DFT results

| compound | space group | method | m* of holes parallel to the (001) plane [m₀] |
|---|---|---|---|
| tetragonal Fr<sub>2</sub>SeBr<sub>4</sub>Cl<sub>2</sub> | I4/mmm | r2SCAN+rVV10 | 0.91 |